First-principles data

We ran PBEsol on monoclinic Pb4CdTeSSe3 (Pm) and found that its mean distance from S to its 6 nearest neighbours is 2.943 Å and its mean distance from Te to its 6 nearest neighbours is 3.115 Å.
When orthorhombic Sr2Ca2S3O (Imm2) is calculated with HSE06, the mean distance from S to its 6 nearest neighbours is 2.904 Å.
We ran PBEsol on monoclinic NaLa2TlS4 (P2/m) and found that its mean distance from S to its 6 nearest neighbours is 2.998 Å.
When monoclinic PbSn5S6 (C2/m) is calculated with PBEsol, the mean distance from S to its 6 nearest neighbours is 2.884 Å.
When monoclinic Pb4Cd3Te2SSe4 (Cm) is calculated with PBEsol, the mean distance from S to its 6 nearest neighbours is 2.924 Å and the mean distance from Te to its 6 nearest neighbours is 3.085 Å.
When monoclinic Pb5SnS6 (P2/m) is calculated with HSE06, the mean distance from S to its 6 nearest neighbours is 2.971 Å.
We ran PBEsol on monoclinic Sn4Ge4SeSTe6 (Pm) and found that its mean distance from S to its 6 nearest neighbours is 2.857 Å and its mean distance from Se to its 6 nearest neighbours is 2.904 Å.
We ran r2SCAN on orthorhombic Ba4SeSTe2 (Pmm2) and found that its mean distance from S to its 6 nearest neighbours is 3.314 Å.
We ran r2SCAN on orthorhombic Sc4CSeS2 (Cmmm) and found that its mean distance from S to its 6 nearest neighbours is 2.591 Å.
We ran PBEsol on Ba2La6Te3S5 (Imm2) and found that its mean distance from S to its 6 nearest neighbours is 3.056 Å.
We ran r2SCAN on monoclinic Sc6Te4S (C2/m) and found that its mean distance from S to its 6 nearest neighbours is 2.482 Å and its mean distance from Te to its 6 nearest neighbours is 2.942 Å.
When Ge6TeSe3S2 (P1) is calculated with PBEsol, the mean distance from S to its 6 nearest neighbours is 2.768 Å.